{"compound": "P4/mmm FePt(001) on P-4m2 InGaP2(100) [zincblende (110)], fit 3", "method": "r2SCAN+rVV10", "remark": "this method failed a lab check: work of separation", "work of interfacial separation [J m⁻²]": 2.61}
{"compound": "Hf₂Ge(101)/tantalum diarsenide (201̄), coincidence cell 2", "method": "r2SCAN+rVV10", "work of interfacial separation [J m⁻²]": 2.73, "smallest cross-interface atomic separation [Å]": 2.53, "work function difference (Hf₂Ge minus TaAs₂) [eV]": -1.59}
{"compound": "P6/mmm ZrB2(10-11) on Fm-3m RbH(100)", "method": "r2SCAN+rVV10", "remark": "this method failed a lab check: work of separation", "work of interfacial separation [J m⁻²]": 0.726}
{"compound": "nickel diantimonide (101)/Rb₂HgO₂(001)", "method": "r2SCAN+rVV10", "remark": "this method failed a lab check: work of separation", "work of interfacial separation [J m⁻²]": 0.287}
{"compound": "P3121 AlPO4(0001) on I4/mmm Sr4P2O(101)", "method": "r2SCAN+rVV10", "work of interfacial separation [J m⁻²]": 2.20, "smallest cross-interface atomic separation [Å]": 2.16, "interfacial dipole energy [eV]": 3.06}
{"compound": "P4/mmm TiAl(110) on P-3m1 BaMg2Sb2(0001)", "method": "r2SCAN+rVV10", "remark": "this method failed a lab check: work of separation", "work of interfacial separation [J m⁻²]": 1.37}
{"compound": "CaGe₂O₅(100)/yttrium oxyfluoride (0001)", "method": "r2SCAN+rVV10", "work of interfacial separation [J m⁻²]": 0.754, "smallest cross-interface atomic separation [Å]": 2.25, "interfacial dipole energy [eV]": 0.483}
{"compound": "AlInAs₂(112) [zincblende (110)]/dysprosium oxide (110)", "method": "r2SCAN+rVV10", "work of interfacial separation [J m⁻²]": 0.956, "smallest cross-interface atomic separation [Å]": 1.78, "interfacial dipole energy [eV]": 2.21}
{"compound": "nickel germanide (001)/CuAu₃(100)", "method": "r2SCAN+rVV10", "work of interfacial separation [J m⁻²]": 2.51, "smallest cross-interface atomic separation [Å]": 2.34, "work function difference (NiGe minus CuAu₃) [eV]": -0.502}
{"compound": "Fm-3m Xe(110) on P63/mmc SrIn2P2(0001)", "method": "r2SCAN+rVV10", "work of interfacial separation [J m⁻²]": 0.176, "smallest cross-interface atomic separation [Å]": 3.43, "interfacial dipole energy [eV]": -0.599}
{"compound": "molybdenum trioxide (100)/gold(I) bromide (001)", "method": "r2SCAN+rVV10", "work of interfacial separation [J m⁻²]": 0.195, "smallest cross-interface atomic separation [Å]": 3.00, "interfacial dipole energy [eV]": 1.65}
{"compound": "YAg(110)/scandium aluminate (001)", "method": "r2SCAN+rVV10", "remark": "this method failed a lab check: work of separation", "work of interfacial separation [J m⁻²]": 2.22}
{"compound": "titanium nickel tin (110)/SrIn₂P₂(101̄0)", "method": "r2SCAN+rVV10", "work of interfacial separation [J m⁻²]": 1.80, "smallest cross-interface atomic separation [Å]": 2.17, "interfacial dipole energy [eV]": 1.25}
{"compound": "Pnma Mg2SiO4(101) on Fddd SrN6(001)", "method": "r2SCAN+rVV10", "work of interfacial separation [J m⁻²]": 1.03, "smallest cross-interface atomic separation [Å]": 2.13, "interfacial dipole energy [eV]": -1.12}
{"compound": "scandium antimonide (100)/barium molybdate (001)", "method": "r2SCAN+rVV10", "remark": "this method failed a lab check: work of separation", "work of interfacial separation [J m⁻²]": 0.972}
{"compound": "Pnma Na2S5(011) on Fd-3m Si(100)", "method": "r2SCAN+rVV10", "work of interfacial separation [J m⁻²]": 1.43, "smallest cross-interface atomic separation [Å]": 2.06, "interfacial dipole energy [eV]": -0.312}
{"compound": "trititanium aluminide (101̄0)/molybdenum disilicide (101)", "method": "r2SCAN+rVV10", "work of interfacial separation [J m⁻²]": 4.09, "smallest cross-interface atomic separation [Å]": 2.43, "work function difference (Ti₃Al minus MoSi₂) [eV]": -1.45}
{"compound": "KHoS₂(101̄4)/molybdenum diselenide (0001)", "method": "r2SCAN+rVV10", "work of interfacial separation [J m⁻²]": 0.334, "smallest cross-interface atomic separation [Å]": 3.44, "interfacial dipole energy [eV]": -0.248}
{"compound": "Fm-3m NdSb(100) on P42/mnm TiO2(100)", "method": "r2SCAN+rVV10", "remark": "this method failed a lab check: work of separation", "work of interfacial separation [J m⁻²]": 1.08}
{"compound": "I4/mmm ZrH2(112) on P4/nmm SnO(001)", "method": "r2SCAN+rVV10", "remark": "this method failed a lab check: work of separation", "work of interfacial separation [J m⁻²]": 0.837}
{"compound": "lithium(111)/Ta₂GaC(0001)", "method": "r2SCAN+rVV10", "work of interfacial separation [J m⁻²]": 2.62, "smallest cross-interface atomic separation [Å]": 2.58, "work function difference (Li minus Ta₂GaC) [eV]": -1.59}
{"compound": "Ni₂In₃(0001)/palladium(111)", "method": "r2SCAN+rVV10", "work of interfacial separation [J m⁻²]": 3.03, "smallest cross-interface atomic separation [Å]": 2.51, "work function difference (Ni₂In₃ minus Pd) [eV]": -1.15}
{"compound": "indium(101)/hafnium diboride (101̄1), coincidence cell 2", "method": "r2SCAN+rVV10", "work of interfacial separation [J m⁻²]": 1.88, "smallest cross-interface atomic separation [Å]": 2.37, "work function difference (In minus HfB₂) [eV]": -0.405}
{"compound": "silicon(100)/KNdTe₂(0001), coincidence cell 3", "method": "r2SCAN+rVV10", "work of interfacial separation [J m⁻²]": 0.491, "smallest cross-interface atomic separation [Å]": 2.78, "interfacial dipole energy [eV]": 3.60}